Calculated properties

r²SCAN+rVV10 run on bare (111) face of copper, reaction SiH4 → SiH3* + H*, 0.88 nm² of surface per supercell (remark: this method missed its lab check on barriers; the saddle may be that of another motion) finished: activation barrier from the adsorbed state = 0.01 eV, transition-state energy relative to the separated reactants = -0.59 eV, maximum barrier from a local minimum on the reaction path = 0.11 eV